Computed values

[r2SCAN] Ba2Ag2SeSF2 [P4mm]: shear modulus = 25.5 GPa, Young's modulus = 66.3 GPa, Poisson ratio = 0.30, density = 6.09 g/cm³, hydrostatic bulk modulus = 54.9 GPa, universal anisotropy index = 0.55
[r2SCAN] magnesium platinum germanide MgPt2Ge [Cmcm, No. 63]: shear modulus = 46.6 GPa, Young's modulus = 126 GPa, Poisson ratio = 0.36, density = 12.6 g/cm³, hydrostatic bulk modulus = 138 GPa, universal anisotropy index = 0.93
[r2SCAN] intermetallic AuGaAl [F-43m, No. 216]: shear modulus = 30.9 GPa, Young's modulus = 84.8 GPa, Poisson ratio = 0.37, density = 8.90 g/cm³, hydrostatic bulk modulus = 110 GPa, universal anisotropy index = 0.83
[r2SCAN] Y2RhGeSi [C2/m, No. 12]: shear modulus = 67.7 GPa, Young's modulus = 167 GPa, Poisson ratio = 0.23, density = 6.33 g/cm³, hydrostatic bulk modulus = 105 GPa, universal anisotropy index = 0.12
[r2SCAN] YCu2In5 [Immm]: shear modulus = 28.4 GPa, Young's modulus = 75.4 GPa, Poisson ratio = 0.33, density = 7.59 g/cm³, hydrostatic bulk modulus = 71.8 GPa, universal anisotropy index = 0.33
[r2SCAN+rVV10] n-decane (C10H22): shear modulus = 5.7 GPa, Young's modulus = 14.3 GPa, Poisson ratio = 0.27, density = 1.02 g/cm³, hydrostatic bulk modulus = 9.4 GPa, universal anisotropy index = 2.3
[r2SCAN+U] iron tin fluoride FeSnF4 [P-1, No. 2]: shear modulus = 23.3 GPa, Young's modulus = 58.4 GPa, Poisson ratio = 0.26, density = 4.98 g/cm³, hydrostatic bulk modulus = 34.5 GPa, universal anisotropy index = 1.0
[r2SCAN+rVV10] Ca2LaAgSe4 [P2/m]: shear modulus = 27.6 GPa, Young's modulus = 71.4 GPa, Poisson ratio = 0.29, density = 5.11 g/cm³, hydrostatic bulk modulus = 56.9 GPa, universal anisotropy index = 0.36
[r2SCAN] yttrium copper zinc silicide Y2Cu4ZnSi3 [P-4m2, No. 115]: shear modulus = 65.7 GPa, Young's modulus = 167 GPa, Poisson ratio = 0.27, density = 6.13 g/cm³, hydrostatic bulk modulus = 120 GPa, universal anisotropy index = 0.36
[r2SCAN+rVV10] C5H4MnN2O5 [P21, No. 4]: shear modulus = 9.6 GPa, Young's modulus = 25.7 GPa, Poisson ratio = 0.34, density = 2.19 g/cm³, hydrostatic bulk modulus = 15.2 GPa, universal anisotropy index = 13
[r2SCAN] barium titanium oxide Ba4Ti3O10 [Fmm2, No. 42]: shear modulus = 56.0 GPa, Young's modulus = 143 GPa, Poisson ratio = 0.27, density = 5.95 g/cm³, hydrostatic bulk modulus = 102 GPa, universal anisotropy index = 1.2
[r2SCAN+rVV10] C12H16N6O10 [P-1, No. 2]: shear modulus = 15.4 GPa, Young's modulus = 39.7 GPa, Poisson ratio = 0.29, density = 1.83 g/cm³, hydrostatic bulk modulus = 22.9 GPa, universal anisotropy index = 7.9